First-principles data

Crystal	Space group	System	Functional	Result
monoclinic yttrium oxide	C2/m	(100) facet, terminated by half a layer of O over YO	r2SCAN	filled surface states above valence top 0.39 eV; tensile surface stress averaged over directions -0.3 N/m
Ca2Ta2O7	C2/m	(110) surface, ending in O over O and Ca	r2SCAN	filled surface states above valence top 0.57 eV; tensile surface stress averaged over directions 1.1 N/m
CaFeF<sub>5</sub>	P2<sub>1</sub>/c	(001) facet, terminated by half a layer of F over F, Fe, F, F, F, 2 Ca, F, F, F, Fe, F, 2 F and F	r²SCAN+U	filled surface states above valence top 0.34 eV; empty surface states below conduction bottom 0.10 eV; tensile surface stress averaged over directions 0.4 N/m
potassium gadolinium molybdate	P-1	(01-1) facet, terminated by O over O and 2 O	r2SCAN	filled surface states above valence top 0.16 eV; tensile surface stress averaged over directions 0.5 N/m
Ba<sub>2</sub>ZnMoO<sub>6</sub>	Fm-3m	(110) facet, terminated by 2 O over Ba<sub>2</sub>ZnMoO<sub>2</sub>	r2SCAN	filled surface states above valence top 0.50 eV; tensile surface stress averaged over directions 0.6 N/m
AgGaS2	Pna21	(100) surface, ending in S over Ag	r2SCAN	filled surface states above valence top 0.19 eV; tensile surface stress averaged over directions 0.5 N/m
CaYCuSe<sub>3</sub>	Cmcm	(010) facet, terminated by Ca over 2 Se	r2SCAN	filled surface states above valence top 0.21 eV; tensile surface stress averaged over directions -0.8 N/m
monoclinic SiP2O7	P21/c	(110) surface, ending in O over half a plane of O, O, PO, PO, half a plane of O and O	r2SCAN	filled surface states above valence top 1.97 eV; empty surface states below conduction bottom 0.18 eV; tensile surface stress averaged over directions 2.3 N/m
ZnMo2O4	Fd-3m	(111) surface, ending in half a plane of Mo over Zn	r²SCAN+U	filled surface states above valence top 0.17 eV; empty surface states below conduction bottom 1.58 eV; tensile surface stress averaged over directions -0.9 N/m
LiPdGaF<sub>6</sub>	P-31c	(10-10) facet, terminated by half a layer of Pd<sub>2</sub>F<sub>4</sub> over LiGaF<sub>4</sub>	r2SCAN	filled surface states above valence top 0.62 eV; empty surface states below conduction bottom 0.35 eV; tensile surface stress averaged over directions -0.8 N/m
Ce<sub>4</sub>NS<sub>3</sub>Cl<sub>3</sub>	Cmc2<sub>1</sub>	(110) facet, terminated by S over 2 Cl	r2SCAN	filled surface states above valence top 0.22 eV; tensile surface stress averaged over directions 0.5 N/m
BaAgSF	P4/nmm	(100) surface, ending in BaAgSF over BaAgSF	r2SCAN	filled surface states above valence top 0.27 eV; tensile surface stress averaged over directions -0.3 N/m
NaY(BH4)4	C2221	(100) surface, ending in half a plane of H over 2 H (out of B2H2), 2 B (out of B2H2), 2 H, half a plane of H and 2 H	r2SCAN	filled surface states above valence top 0.70 eV; tensile surface stress averaged over directions 0.0 N/m
ordered GaSb<sub>0.25</sub>As<sub>0.75</sub>	P-43m	(210) facet, terminated by half a layer of SbAs over Ga	r²SCAN+rVV10	filled surface states above valence top 0.53 eV; tensile surface stress averaged over directions 0.8 N/m
rubidium tetrafluoroborate	Pnma	(001) facet, terminated by F over F and Rb	r2SCAN	filled surface states above valence top 0.19 eV; tensile surface stress averaged over directions 0.2 N/m
barium gadolinium niobate	I4/m	(100) facet, terminated by O over O and Ba<sub>2</sub>GdNbO<sub>2</sub>	r2SCAN	filled surface states above valence top 0.26 eV; tensile surface stress averaged over directions 0.3 N/m
ordered Ga<sub>1.75</sub>Al<sub>0.25</sub>O<sub>3</sub>	P-1	(001) facet, terminated by O over 2 Ga, O and O	r2SCAN	filled surface states above valence top 0.55 eV; tensile surface stress averaged over directions 0.5 N/m
barium pyroborate	P2<sub>1</sub>/c	(001) facet, terminated by O over Ba	r2SCAN	filled surface states above valence top 0.20 eV; tensile surface stress averaged over directions 1.0 N/m
CoTiWO<sub>6</sub>	P-31c	(10-12) facet, terminated by 2 O over 2 O and TiW	r²SCAN+U	filled surface states above valence top 0.23 eV; tensile surface stress averaged over directions 0.6 N/m
β-cobalt sulfate	-	(011) facet, terminated by O over half a layer of Co and O	r²SCAN+U	filled surface states above valence top 0.23 eV; empty surface states below conduction bottom 0.14 eV; tensile surface stress averaged over directions -0.5 N/m
CaB3O5(OH)	Pna21	(010) surface, ending in OH over O	r2SCAN	filled surface states above valence top 1.15 eV; empty surface states below conduction bottom 0.33 eV; tensile surface stress averaged over directions 0.0 N/m
RbCuO	I4/mmm	(001) surface, ending in RbCuO over RbCuO	r2SCAN	filled surface states above valence top 0.38 eV; tensile surface stress averaged over directions 0.3 N/m
BaGa<sub>2</sub>O(BO<sub>3</sub>)<sub>2</sub>	R32	(01-12) facet, terminated by O (out of OB) over B (out of OB) and O	r2SCAN	filled surface states above valence top 0.99 eV; tensile surface stress averaged over directions -0.1 N/m
Y<sub>2</sub>ScCrS<sub>6</sub>	P2<sub>1</sub>/c	(111) facet, terminated by S over 3 S	r2SCAN	filled surface states above valence top 0.44 eV; empty surface states below conduction bottom 0.13 eV; tensile surface stress averaged over directions 1.1 N/m
magnesium cyanamide	P6<sub>3</sub>/mmc	(10-12) facet, terminated by N over C	r2SCAN	filled surface states above valence top 0.90 eV; tensile surface stress averaged over directions -0.8 N/m
BaTe2F10	C2/c	(20-1) surface, ending in 2 F over F	r²SCAN+rVV10	filled surface states above valence top 0.13 eV; tensile surface stress averaged over directions 0.1 N/m
CuMg<sub>2</sub>GaS<sub>4</sub>	I-42m	(001) facet, terminated by half a layer of Mg over 2 S	r2SCAN	filled surface states above valence top 0.37 eV; tensile surface stress averaged over directions -1.4 N/m
C<sub>24</sub>H<sub>22</sub>Na<sub>2</sub>O<sub>12</sub>P<sub>4</sub>	P-1	(110) facet, terminated by H (out of H<sub>3</sub>C<sub>2</sub>PO) over 2 O, HO, half a layer of H, half a layer of H, HC, P, H<sub>2</sub>C<sub>2</sub>PO (out of H<sub>3</sub>C<sub>2</sub>PO) and C	r²SCAN+rVV10	filled surface states above valence top 0.21 eV; tensile surface stress averaged over directions 0.3 N/m
Ba<sub>2</sub>Cu(PO<sub>4</sub>)<sub>2</sub>	C2/m	(100) facet, terminated by half a layer of Cu over O	r2SCAN	filled surface states above valence top 0.33 eV; tensile surface stress averaged over directions 0.2 N/m
calcium chromite	Pnma	(101) facet, terminated by O over O and Cr	r²SCAN+U	filled surface states above valence top 0.85 eV; empty surface states below conduction bottom 1.33 eV; tensile surface stress averaged over directions 0.1 N/m
BaBi2B4O10	P21/c	(010) surface, ending in half a plane of O over O, BaBO2, B, BO, Bi, O, Bi, BO, 2 O, 2 O, BO, Bi, O, Bi, BO, B, BaBO2, O and 4 O	r2SCAN	filled surface states above valence top 0.72 eV; empty surface states below conduction bottom 0.58 eV; tensile surface stress averaged over directions 0.3 N/m
VB<sub>2</sub>O<sub>4</sub>	C2/c	(100) facet, terminated by B over O	r²SCAN+U	filled surface states above valence top 0.31 eV; tensile surface stress averaged over directions 0.7 N/m